Computed values

[GGA-PBEsol] cubic Ra2ZnTeO6 (space group Fm-3m, #225): CBM effective mass = 0.14 m_e
[r²SCAN] tetragonal MgAg2SnTe4 (space group I-42m, #121): lowest optical phonon frequency at Γ (imaginary shown as negative) = 31.81 cm-1, lattice thermal conductivity (κ_xx + κ_yy + κ_zz)/3 at 300 K = 1.351 W/(m K), κ_L perpendicular to c at 300 K = 1.427 W/(m K), phonon thermal conductivity along the c-axis at 300 K = 1.200 W/(m K), average κ_L at 300 K (isotopically pure) = 1.363 W/(m K)
[r²SCAN+D3(BJ)] rhombohedral MgHgS2 (space group R-3m, #166): average volume per atom = 24 Å^3/atom
[r²SCAN] tetragonal HgZn4SSe4 (space group I-4m2, #119): formation energy = -0.7 eV per atom
[r²SCAN] Al5As2P3 (space group R3m), -1.5% biaxial strain in the (0001) plane: lowest optical phonon frequency at Γ (imaginary shown as negative) = 63.10 cm-1, orientationally averaged electronic relative permittivity ε_r,∞ = 7.631, isotropically averaged refractive index n(λ → ∞) = 2.762, Δn (n_e − n_o) = 0.025
[SevenNet-0 (machine-learned potential)] cubic ScRhZn4 (space group F-43m, #216), uniaxial strain ε = -1.2% along [001]: average volume per atom = 15 Å^3/atom
[HSE] tetragonal RbK2ReO4 (space group I-4, #82), P = 5 GPa: calculated VBM–CBM gap = 3.7 eV
[rVV10] Cu2CrS4 (space group I-42m), at 4 GPa: lowest optical phonon frequency at Γ (imaginary shown as negative) = 92.39 cm-1
[GGA-PBEsol] GaAl5N6 (space group P31m): CBM effective mass = 0.29 m_e
[GGA-PBEsol] triclinic TaNbW2Mo8 (space group P-1, #2), -1.2% (100) biaxial strain: average volume per atom = 16 Å^3/atom
[GGA-PBEsol] monoclinic Cd3Zn3SeOTe4 (space group Cm, #8): average volume per atom = 27 Å^3/atom
[r²SCAN+rVV10] orthorhombic W2MoPt (space group Pmmm, #47): average volume per atom = 16 Å^3/atom
[r²SCAN+rVV10] monoclinic CdSn2I6 (space group C2/m, #12), uniaxial strain ε = +1% along [100] (remark: without LO-TO splitting): highest optical phonon frequency at Γ = 141 cm-1
[rSCAN] HgGa4As4Se (space group R3m) (remark: doubtful: it includes the strain energy of another functional's geometry): formation energy = -0.4 eV per atom
[r²SCAN+D3(BJ)] monoclinic Hf2ZrSSe5 (space group Cm, #8), -1% (001) biaxial strain: average volume per atom = 25 Å^3/atom
[DFT-LDA] monoclinic PbSbO2I (space group P21/m, #11): hole effective mass m_h* harmonically averaged over directions = 1.209 m_e
[r²SCAN] tetragonal Li2TlGaTe4 (space group I-4, #82), uniaxial strain ε = -2% along [001]: static relative permittivity = 11
[r²SCAN] cubic LiCaZrAu (space group F-43m, #216): average volume per atom = 21 Å^3/atom
[r²SCAN] monoclinic Na2In4ICl5 (space group C2/m, #12): orientationally averaged electronic relative permittivity ε_r,∞ = 4.849, isotropically averaged refractive index n(λ → ∞) = 2.202
[HSE] 2H-ScCuO2: calculated VBM–CBM gap = 3.7 eV [observed: ScCuO2 (phase not stated): optical gap 3.3 eV]
[GGA-PBEsol] orthorhombic LaYRhGe (space group Amm2, #38) (remark: without LO-TO splitting): highest optical phonon frequency at Γ = 196 cm-1
[MS-PBEl] trigonal VTi2SiC4 (space group P3m1, #156), uniaxial strain ε = -0.5% along [11-20]: mean density of states in a window of roughly ±0.2 eV centred on E_F = 0.285 states/eV per atom
[DFT-LDA] NaBiHf2O6 (space group Imm2) (remark: doubtful: it includes the strain energy of another functional's geometry): formation energy = -3.0 eV per atom
[GGA-PBEsol] hexagonal LaCuIn (space group P63/mmc, #194) (remark: without LO-TO splitting): highest optical phonon frequency at Γ = 166 cm-1
[r²SCAN] 4H-ZnS, uniaxial strain ε = +2.4% along [11-20]: lowest optical phonon frequency at Γ (imaginary shown as negative) = 56.26 cm-1, lattice thermal conductivity (κ_xx + κ_yy + κ_zz)/3 at 300 K = 27.40 W/(m K), κ_L perpendicular to c at 300 K = 28.22 W/(m K), phonon thermal conductivity along the c-axis at 300 K = 25.75 W/(m K), average κ_L at 300 K (isotopically pure) = 29.42 W/(m K) [observed: unstrained ZnS (cubic, F-43m): thermal conductivity 0.27 W/(cm K) (300 K); unstrained ZnS (wurtzite, P63mc): thermal conductivity 27 W/(m K) (in the basal plane); unstrained ZnS (zincblende, F-43m): thermal conductivity 0.26 W/(cm K) (300 K)]
[GGA-PBEsol] cubic La3CoSn (space group Pm-3m, #221) (remark: without LO-TO splitting): highest optical phonon frequency at Γ = 134 cm-1
[GGA-PBEsol] rhombohedral Cd2HgBe2Se5 (space group R3m, #160): CBM effective mass = 0.08 m_e
[GGA-PBEsol] tetragonal Ag5Cu3 (space group P4/mmm, #123): elastic stiffness constant C33 = 143.8 GPa, elastic stiffness constant C44 = 61.36 GPa, Hill-averaged Poisson ratio = 0.380, isotropic aggregate V_P = 4.165 km s⁻¹, transverse sound velocity v_t of the polycrystalline aggregate = 1.831 km s⁻¹, Debye characteristic temperature from elastic data = 251.2 K
[HSE] tetragonal Y2CuO2 (space group I4/mmm, #139), cell parameters taken from Y2AuO2 (remark: without LO-TO splitting): highest optical phonon frequency at Γ = 537 cm-1
[HSE] orthorhombic TiRhPdCu (space group Pmmm, #47): mean density of states in a window of roughly ±0.2 eV centred on E_F = 0.176 states/eV per atom, ⟨v_F⟩ = 4.479 10⁵ m/s
[r²SCAN] monoclinic In2TaNbO8 (space group P2, #3), +0.75% (010) biaxial strain: static relative permittivity = 19
[r²SCAN] tetragonal Ru2Al3 (space group I4/mmm, #139), [100], [001] shear strain component = +1.12%: lowest optical phonon frequency at Γ (imaginary shown as negative) = 148.2 cm-1